Computed values

Calculations on B on Si's site next to N on Si's site in diamond cubic Si in Fd-3m (charge -1, spin 1/2, about C3v symmetry, nucleus: Si with 4 Si at 2.36 to 2.38 Å, 3.78 Å from the atom with the most spin, mean of 6 alike) with r2SCAN on HSE06 geometries (remark: sensitive to the k-mesh) yield a net spin on the atom (in its Voronoi cell) of 0.012 electrons.